{"formula": "Zn2BeWN4", "sg": "I-4", "case": "(112) surface", "xc": "r2SCAN meta-GGA", "surface energy [J m-2]": 1.52}
{"formula": "Dy₂O₃", "sg": "R3̄m, rhombohedral", "case": "spin polarisation off", "xc": "r2SCAN meta-GGA", "modulus of rigidity [GPa]": 29.9, "Young modulus [GPa]": 83.9, "measured": "Dy2O3 (Ia-3): shear modulus = 65 GPa (ceramic, 298 K, extrapolated to zero porosity), Young's modulus = 170.5 GPa (ceramic, pore-free)"}